First-principles data

MnCdS2 (space group Cm), under biaxial strain of +1% in the (100) plane
functional: SCAN
largest single-site spin moment (m_max): 4.305 Bohr magnetons

TaCu2ScO6 (space group R3)
functional: PBEsol+SOC
remark: doubtful
largest single-site spin moment (m_max): 0.607 Bohr magnetons
largest single-atom μ_orb (magnitude): 0.081 Bohr magnetons

Cs2FeBrF6 (space group I4/mmm), +2.4% uniaxial strain along [110], other dimensions held
functional: DFT (r2SCAN)
largest single-site spin moment (m_max): 4.219 Bohr magnetons
strain energy per atom: 1.011 meV/atom
uniaxial stress σ (positive in tension): 1.076 GPa

C10H24Cu2N4O8 (space group P-1), at 2 GPa
functional: SCAN+rVV10
remark: not the ground state
largest single-site spin moment (m_max): 0.637 Bohr magnetons

Zn5CuO6 (space group P3m1)
functional: hybrid DFT (HSE06)
largest single-site spin moment (m_max): 0.640 Bohr magnetons

TaCrSr2O6 (space group P4/mbm), FM
functional: PBEsol+SOC
largest single-site spin moment (m_max): 2.606 Bohr magnetons
largest single-atom μ_orb (magnitude): 0.049 Bohr magnetons

C6H6Cl6FeO9Ru2 (space group P-1), at 1.5 GPa
functional: vdW-DF-cx
largest single-site spin moment (m_max): 3.511 Bohr magnetons